[PBEsol ΔSCF on r2SCAN+rVV10 geometries] clean NiSi(010) (Pnma setting, b the shortest axis), surface Ni atom (bonded to 6 Si; 1.4 Å below the surface's top heavy atom; one of 4 alike) (remark: its lab check passed, but had no case like this; the thin slab distorts; the surface is metastable, as it has a lower form): Ni 2p3/2 binding energy shift relative to the substrate peak = -0.24 eV